{"compound": "bare Ru(0001) versus amorphous SiO2 with 4.1 OH per nm²", "system": "initial uptake of (1-ethyl-1,4-cyclohexadiene)(ethylbenzene)ruthenium after the inhibitor acetylacetone (enol) (100 Pa; a layer with a one-molecule gap in each cell wherever it stays), precursor at 10 Pa", "method": "transition-state theory on rev-vdW-DF2//r2SCAN+rVV10 (no better than guessing on published processes)", "remark": "this method missed its lab check on sticking probabilities; first steps on ideal surfaces, not a film's selectivity; one patch of a glass that a learned potential made; the limits are for a further step that takes 1 s or no time; the reference surface relaxed to a lower form; the slab has a lower form; this approach missed its lab check on selectivity; uptake on Ru(0001) is rough; uptake on SiO2 is rough", "lower limit of log10 of the uptake rate on Ru(0001) over that on SiO2 (150 °C)": -20.5, "lower limit of log10 of the uptake rate on Ru(0001) over that on SiO2 (250 °C)": -16.3, "lower limit of log10 of the uptake rate on Ru(0001) over that on SiO2 (350 °C)": -13.4, "upper limit of log10 of the uptake rate on Ru(0001) over that on SiO2 (150 °C)": -14.4, "upper limit of log10 of the uptake rate on Ru(0001) over that on SiO2 (250 °C)": -8.5, "upper limit of log10 of the uptake rate on Ru(0001) over that on SiO2 (350 °C)": -6.2}